First-principles data

Formula & System & Method & Remark & Result \\
\hline
a Si vacancy near the interface of SiO2 on 4H-SiC(1-100) & 2.1 Å into the 4H-SiC from interface 2, at a site bonded to 4 C, Fermi level at the VBM of 4H-SiC, against Si & HISS & one site in one model; not checked against measurements & formation energy of the -1 charge state 10.03 eV; formation energy of the -2 charge state 13.11 eV; formation energy of the -3 charge state 16.76 eV \\
CHCHCHCHCC adsorbed on Rh(100) & - & RPBE//rev-vdW-DF2 & the same calculation in rev-vdW-DF2 missed its lab check & energy of formation from CH$_{4}$(g) and H$_{2}$(g) 7.43 eV \\
HCO(ads) on CO-precovered Mo(110) with a CO areal density of 10.7 × 10^14 cm⁻² & 1.12 nm² cell & rev-vdW-DF2 & this method missed its lab check on clean surfaces & formation energy referenced to gas-phase CH$_{4}$, H$_{2}$O and H$_{2}$ 1.16 eV; shift in adsorption energy vs. the clean surface (positive if weaker) 0.97 eV \\